formula	system	functional	remark	total electron-impact ionization cross section at 100 eV [Å²]	total electron-impact ionization cross section at 200 eV [Å²]	total electron-impact ionization cross section at 500 eV [Å²]	total electron-impact ionization cross section at 1000 eV [Å²]
gaseous WO2(OEt)2	name: diethoxodioxotungsten	binary-encounter-Bethe (BEB) theory on G0W0 levels//ωB97X-D3(BJ)	not checked against measurements	22.2	18.4	11.2	6.86
gaseous WOCl4	name: tetrachlorooxotungsten	binary-encounter-Bethe (BEB) theory on G0W0 levels//ωB97X-D3(BJ)	not checked against measurements	18.4	14.5	8.49	5.13
gaseous SbFCl2	name: dichlorofluoroantimony	binary-encounter-Bethe (BEB) theory on G0W0 levels//ωB97X-D3(BJ)	not checked against measurements	11.2	8.88	5.19	3.14
gaseous C2F2	name: difluoroacetylene	binary-encounter-Bethe (BEB) theory on G0W0 levels//ωB97X-D3(BJ)	not checked against measurements	5.68	5.01	3.22	2.03
gaseous AlOCl	name: chlorooxoaluminium	binary-encounter-Bethe (BEB) theory on G0W0 levels//ωB97X-D3(BJ)	not checked against measurements	7.71	6.08	3.55	2.14
gaseous SiH2=NH	name: silanimine	binary-encounter-Bethe (BEB) theory on G0W0 levels//ωB97X-D3(BJ)	not checked against measurements	6.37	4.89	2.79	1.67
gaseous ScCl2Br	name: bromodichloroscandium	binary-encounter-Bethe (BEB) theory on G0W0 levels//ωB97X-D3(BJ)	not checked against measurements	13.7	10.5	5.99	3.59
gaseous WF6(SMe2)	name: (dimethyl sulfide)hexafluorotungsten	binary-encounter-Bethe (BEB) theory on G0W0 levels//ωB97X-D3(BJ)	not checked against measurements	20.3	17.7	11.3	7.06
gaseous MoMeCl5	name: pentachloro(methyl)molybdenum	binary-encounter-Bethe (BEB) theory on G0W0 levels//ωB97X-D3(BJ)	not checked against measurements	24.7	19.1	11.0	6.57
gaseous RuF2Cl	name: chlorodifluororuthenium	binary-encounter-Bethe (BEB) theory on G0W0 levels//ωB97X-D3(BJ)	not checked against measurements	10.7	9.15	5.72	3.56
gaseous YCl2Br	name: bromodichloroyttrium	binary-encounter-Bethe (BEB) theory on G0W0 levels//ωB97X-D3(BJ)	not checked against measurements	14.6	11.1	6.28	3.75
gaseous Ta(NEt)Cl3	name: trichloro(ethylimido)tantalum	binary-encounter-Bethe (BEB) theory on G0W0 levels//ωB97X-D3(BJ)	not checked against measurements	21.6	16.9	9.81	5.91
gaseous CuCl(NH2)	name: amidochlorocopper	binary-encounter-Bethe (BEB) theory on G0W0 levels//ωB97X-D3(BJ)	not checked against measurements	9.25	8.16	5.37	3.45
gaseous NO2	name: nitrogen dioxide	binary-encounter-Bethe (BEB) theory on G0W0 levels//ωB97X-D3(BJ)	not checked against measurements	4.35	3.87	2.49	1.57
gaseous 2-C4F8	name: (E)-octafluoro-2-butene	binary-encounter-Bethe (BEB) theory on G0W0 levels//ωB97X-D3(BJ)	not checked against measurements	14.8	13.8	9.22	5.91
gaseous AlMe2Cl	name: chlorodimethylaluminium (DMAC)	binary-encounter-Bethe (BEB) theory on G0W0 levels//ωB97X-D3(BJ)	not checked against measurements	12.3	9.39	5.33	3.19
gaseous HfF4(PMe3)	name: tetrafluoro(trimethylphosphine)hafnium	binary-encounter-Bethe (BEB) theory on G0W0 levels//ωB97X-D3(BJ)	not checked against measurements	20.5	17.3	10.7	6.62
gaseous Cd(OH)2	name: dihydroxocadmium	binary-encounter-Bethe (BEB) theory on G0W0 levels//ωB97X-D3(BJ)	not checked against measurements	8.88	7.72	4.92	3.09
gaseous OsO2F	name: fluorodioxoosmium	binary-encounter-Bethe (BEB) theory on G0W0 levels//ωB97X-D3(BJ)	not checked against measurements	8.84	7.73	4.92	3.08
gaseous RhClBr	name: bromochlororhodium	binary-encounter-Bethe (BEB) theory on G0W0 levels//ωB97X-D3(BJ)	not checked against measurements	12.8	10.1	5.90	3.57